short-circuited thin-film capacitor of (001)-oriented P4mm BaTiO3 contacted by the SrO planes of two SrRuO3(001) electrodes, 17 cation planes thick, ending in TiO2, cubic perovskite SrRuO3 strained to fit the film, abrupt single-domain model, with Al in place of all the outermost cations at its top interface, polarized toward the top interface
functional: r2SCAN+rVV10
remark: not checked against measurements
out-of-plane polarization ratio P_mid-film/P_bulk: 100 %